Computed values

At the ωB97M-V/SMD//B3LYP-D4 level, HF2⁻ attack on Ge(OH)3-H in water leading to Ge–H cleavage (1 M etchant, 3 more waters treated explicitly, associative channel) (remark: this method missed its lab check) shows an electronic energy of the reactant complex relative to the separated reactants of -53.5 kJ/mol, an electronic energy of the first transition state relative to the separated reactants (Ge-F forms) of -24.7 kJ/mol, an electronic energy of the intermediate relative to the separated reactants (adduct) of -37.5 kJ/mol, an electronic energy of the second transition state relative to the separated reactants (Ge-H breaks and H transfer) of 51.9 kJ/mol and an electronic energy of the product complex relative to the separated reactants of -76.8 kJ/mol.
At the harmonic transition-state theory on optB88-vdW//rev-vdW-DF2 level, the reaction SiH* → H* + Si* on Si-terminated CoSi2(111) (remark: the same calculation in rev-vdW-DF2 missed its lab check on barriers) shows a log10 of the forward rate constant in s⁻¹ (200 °C) of 5.0, a log10 of the forward rate constant in s⁻¹ (300 °C) of 6.5, a log10 of the forward rate constant in s⁻¹ (400 °C) of 7.5 and a log10 of the backward rate constant in s⁻¹ (300 °C, per site at unit coverages) of 6.4.
According to PBE0-D3(BJ)//ωB97X-D3(BJ), gas-phase ligand exchange between VCl4 and Al(CH3)3 to form V(CH3)Cl3 and Al(CH3)2Cl (remark: not checked against measurements; part of the path wasn't followed, so the barrier may be higher) has a transition-state enthalpy at 298 K (relative to the separated reactants, doublet path) of -20.7 kJ/mol.
At the ωB97X-D3(BJ) level, gaseous Mo(CO)5(CNMe)⁺ (doublet, cation of: pentacarbonyl(methyl isocyanide)molybdenum) shows a shortest Mo-C distance (center to ligand) of 2.098 Å, a longest Mo-C distance (center to ligand) of 2.170 Å, a smallest C-Mo-C angle of 85 degrees and a largest C-Mo-C angle of 179 degrees.
According to r2SCAN+rVV10//rev-vdW-DF2, SiH2N(CH3)2(ads) → N(CH3)2(ads) + SiH2(ads) on Mo(110) (remark: the same calculation in rev-vdW-DF2 missed its lab check) has an activation barrier from the adsorbed reactant of 0.46 eV.
At the ωB97X-D3(BJ) level, gaseous SiFCl2I⁻ (doublet, anion of: dichlorofluoroiodosilane) shows a Hirshfeld spin population on the F atom of 0.02, a lowest Hirshfeld spin population on one Cl atom of 0.06, a highest Hirshfeld spin population on one Cl atom of 0.16 and a Hirshfeld spin population on the I atom of 0.32.
At the r2SCAN level, the 12 non-hydroxyl O atoms (those within 4 Å of the defect) at interstitial H (charge -1; as a hydroxyl; nearest metals Zn at 2.3 Å, Zn at 2.5 Å, Zn at 2.7 Å, In at 2.7 Å and In at 2.8 Å) in a-InGaZnO (In:Ga:Zn = 4:2:3) (remark: not checked against measurements; a learned potential made the glass; it may ionize in a larger cell; metals trap two of the electrons, and in HSE06 such forms are almost never as stable as charge +1; without the cell's charged background, about 0.2 eV higher per unit of positive charge) shows a mean initial-state O 1s binding-energy shift (relative to the same atoms without the defect) of 0.10 eV.
At the detailed balance with unit sticking on optB88-vdW//rev-vdW-DF2 level, Al(CH3CH(CH2)CH3)2(CH3) adsorbed on Al-terminated Al3Ti(110) (remark: the same calculation in rev-vdW-DF2 missed its lab check on binding energies; some starts fell apart, so it may be short-lived) shows a log10 of the desorption rate constant in s⁻¹ (200 °C) of 8.3, a log10 of the desorption rate constant in s⁻¹ (300 °C) of 10.2 and a log10 of the desorption rate constant in s⁻¹ (400 °C) of 11.5.
At the scalar-relativistic r2SCAN level, a two-atom system of uncharged Mg and Ge in free space (lowest state found, positive when the dipole vector (− to +) points toward Ge) shows a dipole moment (1.1 Å apart) of -1.25 D, a dipole moment (1.2 Å apart) of -1.47 D, a dipole moment (1.3 Å apart) of -1.72 D, a dipole moment (1.4 Å apart) of -2.03 D, a dipole moment (1.5 Å apart) of -1.03 D and a dipole moment (1.6 Å apart) of -1.42 D.
At the transition-state theory on HSE06-D3(BJ)//r2SCAN+rVV10 level, the etch step F2(g) → F (on a further Ge and a further Si) + F (on the site's own Si), with the surface's Ge-Si parted (the first reaction of F2 near the Si-Ge dimer bond of (*Ge)2(*GeF)SiF) on Si0.5Ge0.5(100)-(2×1), with one F on each dimer atom (at a site where one Ge atom starts bonded to F at 1.74, Si at 2.40, Si at 2.41, Si at 2.46 Å, 1.22 nm² cell) (remark: r2SCAN+rVV10 missed its lab check on barriers; another bond may react more easily; one random arrangement of the alloy; the saddle may be that of another motion) shows a log10 of the rate of crossing the barrier in s⁻¹ (from the gas at 1 Torr, per free site, 25 °C) of 3.2, a log10 of the rate of crossing the barrier in s⁻¹ (from the gas at 1 Torr, per free site, 250 °C) of 3.4 and a log10 of the rate of crossing the barrier in s⁻¹ (from the gas at 1 Torr, per free site, 600 °C) of 3.6.
At the r2SCAN level, a complex of a Ga-on-Zn antisite and a vacant O site in monoclinic IGZO (InGaZnO4) [P2/m, no. 10] (ordered cations, at the O site with nearest neighbours 3 In + 1 Zn (d_avg = 2.12 Å), spin moment 0 μB in the +3 charge state and 1 μB in the +2 charge state) (remark: one charge is never the lowest (negative U); the pair isn't bound at some charges; from an extrapolated curve; such values missed their lab check) shows a relaxation energy (charge +2, from the geometry of charge +3) of 0.67 eV and a Huang Rhys factor (charge +2, from the geometry of charge +3) of 26.
According to r2SCAN with half a core hole, an O atom (neighbours Zn at 1.90 Å (which has 4 O), Zn at 1.91 Å (4 O), Zn at 1.98 Å (4 O)) in amorphous In-Ga-Zn oxide (In:Ga:Zn = 5:1:6) (defect-free, quenched sample 3, 1 eV broadening, energy scale calibrated to ZnO's measured peak) (remark: such values missed their lab check; a learned potential made the glass) has an onset of the O K-edge absorption (where the cross-section reaches 0.25 Mb) of 531.62 eV, a centroid of the O K-edge absorption (over 528 to 548 eV) of 538.44 eV, a peak energy of the O K-edge absorption (1st of 3 peaks) of 533.7 eV, a peak energy of the O K-edge absorption (2nd of 3 peaks) of 536.0 eV and a peak energy of the O K-edge absorption (3rd of 3 peaks) of 543.7 eV.